First-principles data

crystal	space group	case	theory	remark	result
LuYO3	P3m1	(11-20) surface, 3.6 Å film	PBE	-	surface energy 1.19 J/m²
Au-Cu compound Au2Cu	P-3m1	(0001) slab, 19.9 Å film	PBEsol	-	mean distance to the nearest neighbour 2.663 Å; distance between the film's outermost nuclei 17.55 Å; shortest distance between two atoms 2.661 Å
CaGeSi	R3m	-	r2SCAN	-	density of states within about 0.4 eV of the Fermi level 0.218 states/eV per atom
lead titanium tin oxide (Pb2TiSnO6)	Fm-3m	-	PBE	-	formation energy -1.83 eV per atom
calcium gallium germanide (CaGaGe)	P63/mmc	point defect As_{Ge}, 1 in 12	PBEsol	-	lattice constant a 4.222 Å; lattice constant c 16.91 Å; mean distance from the doped site to its 3 nearest neighbours 2.591 Å; change in volume per atom 0.294 %
AlSe2Te2V	Pm	two-dimensional structure, 1 layer	LDA	-	net magnetic moment 0.10 μB per atom
hafnium copper germanide (HfCuGe)	I4/mmm	(001) slab, 6.7 Å film	revPBE	doubtful: it includes the strain energy of another functional's geometry	surface energy 1.62 J/m²
antifluorite Li2S	Fm-3m	(110) surface, 4.0 Å film	r2SCAN	-	ionization potential 5.46 eV